Computed values

r²SCAN gives the (0001) surface of Nb4VS8 (P63/mmc) (ending in V over 4 S and, on the other side, ending in 4 S over 4 Nb) an avg. surface energy γs of 0.79 J m-2 and an isotropic part of the mean tensile surface stress of -0.2 N/m.
r²SCAN predicts that Sr3Ga3Al(001) surface (C2/m, #12) (terminated by SrGa over SrGa and Sr) has an outward displacement of the outermost Sr atoms relative to the slab centre of 0.14 angstrom and an outward displacement of the outermost Ga atoms relative to the slab centre of -0.27 angstrom.
r2SCAN+rVV10 predicts that ordered Ba0.5Ca0.5Sb2(001) surface (Pm, #6) (terminated by Ba over Sb) has a work function φ of 2.35 eV.
r2SCAN with HSE06 band edges predicts that C_O in Lu2WO6 (P2_12_12_1, #19) (site 4a at 0.18 0.64 0.82, in the growth that favours it most) (remark: further charges may be stable) has a formation energy E_f of the defect with charge -2 for a Fermi level at the top of the valence band of 11.19 eV.
r²SCAN gives CrSi2-type WAl2(0001) surface (terminated by WAl2 over WAl2) a work function φ of 4.42 eV.
HSE06 gives the (La_Zr + Cl_O) complex in monoclinic ZrO2 (P2_1/c, #14) a metastable ε(+4/+3) − Ev of 0.71 eV, a metastable Ec − ε(+4/+3) of 4.50 eV, a metastable ε(+3/+2) − Ev of 0.30 eV, a metastable Ec − ε(+3/+2) of 4.91 eV, a metastable ε(+2/+1) − Ev of 0.79 eV and a metastable Ec − ε(+2/+1) of 4.42 eV.
HSE06 gives Ge on Al's site next to Zr on Al's site in alpha-Al2O3 (R-3c) (remark: some electrons of Ge_Al–Zr_Al(-3) may be the host's own) an association energy (Ge_Al (q = -2) + Zr_Al (q = -1) → (Ge_Al-Zr_Al) (q = -3), positive if bound) of 1.25 eV.
HSE06 gives Bi2TeSeI2 (Pm) a computed band gap of the monolayer of 2.03 eV.